First-principles data

Formula & Space group & Method & Remark & Energy relative to the composition-weighted average of CdAs4 and ZnAs4 in their P21/c forms [meV atom⁻¹] \\
\hline
ZnCdAs8 & P-1 & HSE06 & doubtful: it includes the strain energy of another functional's geometry & 1.931 \\